Simulation summary

With r²SCAN, we obtain for SrGaH₅ in F4̄3m (lattice parameters set to BaGaH₅ values) (remark: doubtful: two programs disagree under PBEsol) a lowest optical phonon at the zone centre (negative if imaginary) of -47.35 cm⁻¹.